Formula & Case & Functional & Remark & Result \\
\hline
4-cation-layer (10$\bar{1}$0) free-standing slab of La$_{2}$O$_{3}$ in the hexagonal P-3m1 phase & indexed with a = 3.9 Å, b = 3.9 Å, c = 6.1 Å, (2×1) slab, each surface with 2 adsorbed HF per 48 Å² & PBEsol on r²SCAN+rVV10 geometries & not checked against measurements & surface energy (mean of both faces, relative to the crystal and free HF at 0 K) -0.5 J/m²; energy relative to bulk h-phase (P-3m1) and molecular HF at 0 K -174.9 meV per cation \\
Pca2_1 ZrO$_{2}$ (111) slab in vacuum (6 cation layers) & c-axis polarization, per 46 Å² cell: 1 extra OH⁻ on the positive side, 1 extra H⁺ on the negative side & LDA on r²SCAN+rVV10 geometries & not checked against measurements & surface energy (mean of both faces, relative to the crystal and free H2O at 0 K) 1.1 J/m²; relative energy (references: bulk monoclinic P21/c and free H$_{2}$O, 0 K) 301.1 meV per cation; bulk energy difference ΔE, parent phase minus monoclinic (P21/c) phase 40.1 meV per cation; ΔE$_{rxn}$ per pair of charges added to the faces (clean-slab reference, H$_{2}$O consumed, exothermic if negative) -2.674 eV \\